clean (2 × 1) Si(001) surface, band of the twist of SiH2 bonded to C and Ge (mixed with the rock of CH3 bonded to Si; one mode per cell) at the reacting site after the step SiH3CH3(g) → SiH2CH3* + H* (at neighbouring atoms of two dimers in one row (bare Ge and bare Ge)), 2.4 nm² cell
functional: rev-vdW-DF2
remark: not checked against measurements; the product may have lower forms
surface-normal component of the infrared intensity per cell: 0.0 km/mol

OH-terminated amorphous SiO2 (4.1 OH nm⁻²), band of the Si-O stretch of OH bonded to Si (mixed with the motion of the slab's own bonds; the higher in wavenumber of 2 such; one mode per cell) at the reacting site before the step O-H* + SiMe3Cl → O-SiMe2Cl* + CH4, 1.5 nm² cell
functional: DFT (PBEsol)
remark: not checked against measurements; one small patch, and a learned potential made the glass; rough, from few k-points
IR intensity per cell summed over both in-plane directions: 29 km/mol